DFT results

HfPt$_{2}$SSe$_{5}$ [Cm, monoclinic] | DFT-LDA (remark: doubtful: the gap is so narrow that the bands may be crossed or inverted) | theoretical direct band gap 0.602 eV